An isolated 1.22 nm thick (112) slab of Pt2Si in I4/mmm, no. 139 (6 atomic layers) was studied in r²SCAN, where its relaxed d_1,2 (top layer = 1) equals 1.975 Å, its relaxed d_2,3 (top layer = 1) equals 2.010 Å and its relaxed d_3,4 (top layer = 1) equals 2.022 Å.